Computed values

WC run on anatase TiO₂, +1.5% strain along the [110] axis, no transverse cell relaxation finished: calculated band gap = 2.0 eV [expt.: unstrained TiO2 (anatase, I41/amd): band gap 3.2 eV (bulk value)]
HSE06 run on InAgCaSe₃ [No. 8] finished: calculated band gap = 1.3 eV
HISS run on PbRaTeO₆ [No. 149] finished: calculated band gap = 4.0 eV
HSE06 run on Ni₂PtSc₃ [No. 123] finished: calculated band gap = 0.0 eV
DD-PBE0 run on NaO4Cl [I-42m] finished: calculated band gap = 10.6 eV
HISS run on AlLaSeS [No. 6], -0.8% (001) biaxial strain finished: calculated band gap = 0.9 eV
r2SCAN run on CdMgSTe [No. 156], -0.5% [0001] uniaxial strain finished: calculated band gap = 1.2 eV
HSE06 run on InLuOSe₂ [No. 129] finished: calculated band gap = 1.4 eV
HSE06 run on Fe9Zn2Cd [Cmmm] finished: calculated band gap = 0.0 eV
optB88-vdW run on CoLaPoO₆ [No. 149] finished: calculated band gap = 0.3 eV
HSE06 run on Al₂NiPt [No. 119] finished: calculated band gap = 0.0 eV
HSE06 run on Mo2Ru2CN [Imm2] finished: calculated band gap = 0.0 eV
DD-RSH-CAM run on 2H-WSe2 [P63/mmc] finished: calculated band gap = 1.5 eV [expt.: band gap 1.2 eV (2H, bulk, indirect)]
HSE06 run on TaLuO₄ [No. 63] finished: calculated band gap = 6.1 eV
HSE03 run on layered hexagonal MoMgN₂, +2.4% equibiaxial strain in (11-20), other strain components zero finished: calculated band gap = 1.1 eV
r2SCAN run on AgFr₂AsCl₆ [No. 225], +2.4% equibiaxial strain in (001), other strain components zero finished: calculated band gap = 1.5 eV
HSE06 run on InSbSe₂ [No. 123] finished: calculated band gap = 0.0 eV
PBEsol run on PbSnNb₁₀ [No. 12], -2.25% [100] uniaxial strain finished: calculated band gap = 0.0 eV
vdW-DF2 run on Al₂GaSc₃N₆ [No. 164], lattice fixed to that of Sc₃InAl₂N₆ finished: calculated band gap = 1.3 eV
HSE06 run on Zn₃CdMg₂S₆ [No. 156] finished: calculated band gap = 3.1 eV
HSE12 run on AlBP₂ [No. 156] finished: calculated band gap = 1.4 eV
GW (G0W0@HSE06) run on Ga3Al2AsSb4 [Imm2], -1.5% uniaxial strain along [010] finished: calculated band gap = 1.3 eV
HSE06+D3(BJ) run on CS2 [R-3c], at 2 GPa finished: calculated band gap = 3.2 eV
PBEsol+D3 run on AlB₂N₃ [No. 156], under 5 GPa pressure finished: calculated band gap = 2.8 eV
HSE06 run on HgLaMg₂P₃ [No. 194] finished: calculated band gap = 0.5 eV
HSE06 run on BaSrZnSeO6 [F-43m] finished: calculated band gap = 1.7 eV
r2SCAN run on Sr₂SbSnP [No. 11] finished: calculated band gap = 0.6 eV
LDA run on GaScGe2O7 [C2] finished: calculated band gap = 3.5 eV
r2SCANh+SOC run on Ba4N2HBr [R-3m] finished: calculated band gap = 1.9 eV
rSCAN run on KAuBr2 [P63/mmc], on the lattice of KAuCl2 finished: calculated band gap = 3.7 eV
CAM-B3LYP run on rock-salt CaO, under 12 GPa pressure finished: calculated band gap = 8.5 eV [expt.: CaO (rocksalt, Fm-3m) at ambient pressure: band gap 6.9 eV]
N12 run on SrSiF6 [Fm-3m] finished: calculated band gap = 7.9 eV